Calculated properties

formula  symmetry  system  method  result
BiSbTe3  -  substitutional tin on the antimony site in a sheet, on 1 of 4 sublattice sites  PBEsol  unit-cell edge length a 4.279 Å; unit-cell parameter b 7.417 Å; distance between the outermost atomic planes 7.479 Å; avg. dopant–NN distance (6 neighbors) 3.062 Å; relative variation of the area per atom -0.077 %
rocksalt caesium hydride  Fm-3m  substitutional rubidium on the cesium site, on 1 of 27 sublattice sites  PBEsol  unit-cell edge length a 6.247 Å; avg. dopant–NN distance (6 neighbors) 3.038 Å; atomic volume change ΔΩ/Ω_0 -0.614 %
ordered Zr0.25Ti0.75O2  Cmmm  -  PBEsol  unit-cell edge length a 6.557 Å; unit-cell parameter b 6.613 Å; unit-cell parameter c 6.051 Å
Cu2Sb (dicopper antimonide)  P4/nmm  substitutional iron on the copper site (12-fold site), on 1 of 16 sublattice sites  PBE  unit-cell edge length a 4.035 Å; unit-cell parameter c 6.132 Å; avg. dopant–NN distance (12 neighbors) 2.712 Å; atomic volume change ΔΩ/Ω_0 -0.215 %
ordered Ge0.5Si2.5N4  Pm  substitutional sulfur on the nitrogen site (site 3 of 8), on 1 of 16 sublattice sites  PBE  unit-cell edge length a 7.888 Å; unit-cell parameter b 3.001 Å; unit-cell parameter c 7.827 Å; avg. dopant–NN distance (3 neighbors) 2.179 Å; atomic volume change ΔΩ/Ω_0 4.913 %
Zr2Rh4AlPb  R-3m  substitutional scandium on the zirconium site, on 1 of 8 sublattice sites  PBEsol  unit-cell edge length a 4.475 Å; unit-cell parameter c 22.70 Å; avg. dopant–NN distance (7 neighbors) 2.723 Å; atomic volume change ΔΩ/Ω_0 -0.516 %
ordered Cd0.375Zn0.625S  P3m1  -  r²SCAN  unit-cell edge length a 3.918 Å; unit-cell parameter c 26.07 Å
Zn2SiO4 (zinc orthosilicate)  I-42d  substitutional antimony on the silicon site, on 1 of 4 sublattice sites  PBEsol  unit-cell edge length a 7.097 Å; unit-cell parameter c 6.640 Å; avg. dopant–NN distance (4 neighbors) 1.976 Å; atomic volume change ΔΩ/Ω_0 5.022 %